Q: What does RPBE give for YScN₂ in No. 123?
A: The bulk modulus is 165 GPa.

Task: estimate the r²SCAN result for Ag₂PdAl in No. 156 (P = 2.5 GPa).
Answer: DOS near EF (about ±0.2 eV) 0.301 states/eV per atom

Task: estimate the GGA-PBE result for InPS₄ in No. 82 (+3% [100] uniaxial strain, lateral dimensions fixed) (remark: without LO-TO splitting).
Answer: highest-frequency Γ mode without LO–TO splitting 525 cm-1

Task: estimate the RPBE result for RbCl in No. 221 ((110) in-plane biaxial strain of +2.4%).
Answer: strain energy Es 2.752 meV/atom and average in-plane stress (σxx + σyy)/2 (tensile > 0) 0.383 GPa

Q: What does GGA-PBEsol give for D022 TaAl₃ in No. 139 (-2% strain applied along the [110] axis) (remark: without LO-TO splitting)?
A: The highest-frequency Γ mode without LO–TO splitting is 393 cm-1.

Task: estimate the r²SCAN result for SiGe in No. 11 ((001) in-plane biaxial strain of -1%).
Answer: mh* (harmonic average over directions) 0.164 mₑ, strain energy Es 2.684 meV/atom and average in-plane stress (σxx + σyy)/2 (tensile > 0) -2.038 GPa

Task: estimate the GGA-PBEsol result for MgZnO₂ in No. 166 (remark: without LO-TO splitting).
Answer: highest-frequency Γ mode without LO–TO splitting 535 cm-1

Q: What does SevenNet-0 (machine-learned potential) give for fergusonite YNbO₄ in No. 15?
A: The E_form is -3.13 eV per atom.

Task: estimate the GGA-PBE result for InGaAl2Sb4 in P-4m2 (-1% uniaxial strain along [110]) (remark: doubtful: the gap is so narrow that the bands may be inverted).
Answer: CBM effective mass 0.03 mₑ

Task: estimate the r2SCAN+rVV10 result for In2NP in Pmc21 (+2% uniaxial strain along [100]).
Answer: average volume per atom 20.1 Å3/atom

Experimentally, unstrained AlP (F-43m) has a smallest direct gap of 3.6 eV (298 K).
Q: What does GGA-PBEsol give for AlP in No. 205 (same cell size and shape as AlAs)?
A: The theoretical Eg (direct) is 0.837 eV.

Task: estimate the PBE+D3(BJ) result for WMoO₄ in No. 187 ((0001) in-plane biaxial strain of +2%, no out-of-plane cell relaxation).
Answer: strain energy Es 18.06 meV/atom and average in-plane stress (σxx + σyy)/2 (tensile > 0) 12.41 GPa